Calculated properties

## InGaZnO₄ [P2/m, monoclinic], Oᵢ–Mg_Zn complex, Ga and Zn ordered in rows, charge +2, atom: Mg with 6 O at 1.92 to 2.39 Å, part of the defect
r2SCAN ΔSCF results
remark: such values missed their lab check, which had only other elements; the frozen core may make Mg's shifts 10 to 20% too large
Mg 2p binding energy minus that of magnesium substituting for zinc in charge state 0: 1.04 eV
initial-state Mg 2p binding-energy shift with respect to the Mg_Zn defect with charge 0: 1.07 eV
final-state screening term in ΔE_B(Mg 2p) relative to Mg_Zn(q = 0): -0.03 eV